DFT results

At the DFT (PBEsol) level, K3BrI2 (Imm2) shows a min. optical phonon freq. at Γ (imag. as negative) of 17.95 1/cm, a ⟨ε∞⟩ of 2.210 and a directionally averaged long-wavelength refractive index of 1.487.
At the DFT (PBEsol) level, CuNb8 (I4/mmm) shows an elastic stiffness coefficient c33 of 257.7 GPa, an elastic stiffness coefficient c44 of 44.21 GPa, a Poisson's ratio (Hill) of 0.406, a longitudinal sound speed in the polycrystalline material of 5.130 km s⁻¹, a polycrystalline transverse sound velocity of 2.037 km s⁻¹ and a Debye temperature derived from elastic moduli of 267.5 K.